DFT results

HfScRu (Pmmm), under uniaxial strain of +1.5% in the [010] direction
functional: MACE-MPA-0 (machine-learned potential)
average volume per atom: 19 Å³/atom

Ta2CrRu (P4/mmm)
functional: r²SCAN
average volume per atom: 15 Å³/atom

BiPTe2S4 (P1)
functional: GGA-PBEsol
average volume per atom: 27 Å³/atom

CoNi2 (C2/m), -3% uniaxial strain along [010], other dimensions held
functional: r²SCAN
net magnetization: 1.1 μ_B/atom